rutile vanadium(IV) oxide, bands: r2scan, kelvin: 600 | r²SCAN+DMFT on the frontier bands at 600 K, paramagnetic | paramagnet's gap by DMFT on the frontier bands: 0.0 eV [expt.: VO2 (phase not stated): band gap = 0.61 eV (semiconducting phase, from analysis of transport data, electrical measurements)]